Within rev-vdW-DF2, the reaction I2* → 2 I* on Si-terminated MnP-type RhSi(011) (axes b < a < c) precovered with 8.8 Cl per nm² (lateral cell area: 1.58 nm²) (remark: the saddle has no imaginary mode on a rigid slab) is found to have a transition-state I–I bond length for the bond being broken of 3.05 Å, a Bader charge on the adsorbate in the transition state (net) of -0.05 e and a ZPE difference between transition state and initial state of 0.00 eV.